First-principles data

## ErCo4B4 (space group P42/nmc)
PBE results
modulus of rigidity (G): 105.8 GPa
Young's modulus of elasticity: 276 GPa